DFT results

Task: estimate the B3LYP-D4/C-PCM with no outer waters result for aqueous [La(H3SiO4)(OH)(H2O)6]⁺ (square antiprismatic, singlet, ligand bound by 1 O, protonated at O ×3; ligand, in any protonation state: silicate).
Answer: La–O bond distance to the ligand 2.407 angstrom, La–OOH distance 2.486 angstrom, shortest lanthanum–water bond length 2.660 angstrom and d_max(La–OH2) 2.782 angstrom